Computed values

Task: estimate the DD-r2SCAN result for a nearest-neighbor S_{C}–Vac_{Si} pair in 4H-SiC [P6_3mc, No. 186] (lowest-energy configuration for each charge state) (remark: the spin is unsure; not checked against measurements).
Answer: lowest principal value of the elastic dipole (positive if it expands the crystal) (charge 0) 9.6 eV, middle principal value of the elastic dipole (positive if it expands the crystal) (charge 0) 12.1 eV and highest principal value of the elastic dipole (positive if it expands the crystal) (charge 0) 12.1 eV